{"formula": "SrMg2Li6", "sg": "Immm", "xc": "r²SCAN", "calculated VBM–CBM gap [eV]": 0.0}
{"formula": "SrMgAg2In2", "sg": "P-3m1", "case": "-0.5% biaxial strain in the (0001) plane", "xc": "r²SCAN", "calculated VBM–CBM gap [eV]": 0.0}
{"formula": "In2Cu2BiSb", "sg": "P-4m2", "case": "at 4 GPa", "xc": "HSE", "calculated VBM–CBM gap [eV]": 0.0}
{"formula": "PdGe2", "sg": "Cmce", "xc": "HISS", "calculated VBM–CBM gap [eV]": 0.0}
{"formula": "UCu2P2", "sg": "P-3m1", "case": "+2.25% biaxial strain in (10-10), no Poisson relaxation", "xc": "PBEsol+SOC", "calculated VBM–CBM gap [eV]": 0.0}
{"formula": "B2 NiTi", "sg": "Pm-3m", "xc": "PBEsol+DMFT", "calculated VBM–CBM gap [eV]": 0.0, "experiment": "band gap = 0 eV (austenite, metallic, no gap)"}
{"formula": "CO2", "sg": "P42/mnm", "case": "at 8 GPa", "xc": "HSE06+D3", "remark": "doubtful: two programs disagree under rev-vdW-DF2", "calculated VBM–CBM gap [eV]": 8.5}
{"formula": "ZrTi2Pt3Si3", "sg": "P3m1", "case": "(0001)-plane biaxial strain: -1%", "xc": "M08-SO", "calculated VBM–CBM gap [eV]": 3.8}
{"formula": "LaAlF6", "sg": "Fm-3m", "case": "uniaxial strain ε = +2% along [110]", "xc": "DD-RSH-CAM", "calculated VBM–CBM gap [eV]": 14.0}
{"formula": "TiBr2I2", "sg": "Cmmm", "case": "sheared by +3.6% between the [001] and [100] axes", "xc": "CAM-B3LYP", "calculated VBM–CBM gap [eV]": 4.0}
{"formula": "MnAu5", "sg": "Pmmn", "case": "+2.4% biaxial strain in the (100) plane, other dimensions held", "xc": "r²SCAN", "calculated VBM–CBM gap [eV]": 0.0}
{"formula": "KCdCO3H", "sg": "P-6m2", "case": "constrained to the KCdCO3F lattice", "xc": "LDA", "calculated VBM–CBM gap [eV]": 1.0}